DFT results

Crystal; Symmetry; System; Functional; Remark; Result
Ti2PdAl8; P4/mmm; -; SCAN; doubtful: it includes the strain energy of another functional's geometry; E_form -0.48 eV atom⁻¹
cubic copper thiophosphate (Cu3PS4); No. 215; on the lattice of Cu3PSe4; AM05+SOC; -; computed bandgap energy 0.00 eV
monoclinic In8PbSn; No. 12; -0.8% biaxial strain in the (010) plane; r2SCAN; without LO-TO splitting; highest optical phonon frequency at Γ 112 cm⁻¹
trigonal LiSe2Y; No. 164; -; mTASK; -; direction-averaged hole mass mh (harmonic mean) 0.511 m_e
trigonal diiron silicide (Fe2Si); No. 164; +1.5% shear strain between [0001] and [11-20]; PBEsol; -; minimum optical phonon frequency ω_min at the Γ point (imaginary modes negative) 222.3 cm⁻¹
orthorhombic Ag2K; No. 74; -; SOGGA; -; E_form 0.22 eV atom⁻¹
orthorhombic As3BiS6; No. 26; -; r2SCAN+D3(BJ); -; conduction-band effective mass 0.39 m_e
trigonal Mg3S4Se2Sn3; No. 156; -; r2SCAN; -; incompressibility 62 GPa
tetragonal Ag2AuTi; No. 139; -; rSCAN; doubtful: it relaxed to a cell whose proportions differ from the given one's by over 8%; E_form -0.06 eV atom⁻¹
monoclinic AsAu2O8P; No. 5; -; AM05; doubtful: it relaxed to a cell whose proportions differ from the given one's by over 8%; E_form -0.85 eV atom⁻¹
trigonal F6NiRbSb; No. 143; -; HSE06; -; "a 5.701 Å; c-axis lattice parameter 5.747 Å; density ρ 3.900 g/cc; average nearest-neighbor distance ⟨dNN⟩ 2.101 Å"
rhombohedral F6TaTl; No. 166; -; SevenNet-l3i5 (machine-learned potential); without LO-TO splitting; highest optical phonon frequency at Γ 657 cm⁻¹
orthorhombic As4Ba2Co3Ir; No. 21; -; PET-OMat-S (machine-learned potential); -; "modulus of rigidity (Hill average) 33.96 GPa; modulus of elasticity (Hill average) 87.03 GPa; maximum zone-centre vibrational frequency of the computational cell 277.1 cm⁻¹; Poisson's ratio (Voigt–Reuss–Hill average) 0.281; longitudinal sound velocity vl (polycrystalline) 3.818 km/s; transverse wave speed cT in a polycrystalline solid 2.106 km/s"
orthorhombic tellurium disulfide (TeS2); No. 43; -; HSE06; -; computed Eg (direct) 2.454 eV
tetragonal MoZn3; No. 123; -; PBEsol; -; computed bandgap energy 0.00 eV
trigonal As2F2O6Ti; No. 147; -; rVV10; -; minimum optical phonon frequency ω_min at the Γ point (imaginary modes negative) 90.99 cm⁻¹